DFT results

| Crystal | Symmetry | Case | Functional | Remark | Result |
|---|---|---|---|---|---|
| Sc2YLaO6 | I-42m | +1.5% biaxial strain in the (110) plane | PBEsol | doubtful | harmonic average of the effective mass of holes over crystal directions 0.958 mₑ |
| GaInO3 | R-3 | - | PBE | - | harmonic average of the effective mass of holes over crystal directions 1.715 mₑ |
| Ga3In3P4As2 | Cm | - | PBE | doubtful: the gap is so narrow that the bands may be inverted | harmonic average of the effective mass of holes over crystal directions 0.078 mₑ |
| ZrSi3C4 | P3m1 | - | GFN1-xTB (tight binding) | - | harmonic average of the effective mass of holes over crystal directions 1.311 mₑ; elastic constant C11 318.6 GPa; elastic constant C12 103.0 GPa; elastic constant C13 83.33 GPa; elastic constant C33 309.4 GPa |